Calculated properties

When Al4N3P (space group P-43m) (+0.75% biaxial strain in the (001) plane) is calculated with DFT (PBEsol) (remark: without LO-TO splitting), the highest phonon wavenumber at q = 0 (without LO–TO splitting) is 576 1/cm.

We ran HSE12 on tetragonal molybdenum digermanide (+1.5% shear strain between [001] and [100]) (remark: without LO-TO splitting) and found that its highest phonon wavenumber at q = 0 (without LO–TO splitting) is 285 1/cm.

When ZrRhAu2 (space group P4/mmm) is calculated with r2SCAN meta-GGA (remark: without LO-TO splitting), the highest phonon wavenumber at q = 0 (without LO–TO splitting) is 182 1/cm.

We ran DFT (PBEsol) on HgCdSe2 (space group Cm) (on the lattice of HgCdS2) (remark: without LO-TO splitting) and found that its highest phonon wavenumber at q = 0 (without LO–TO splitting) is 237 1/cm.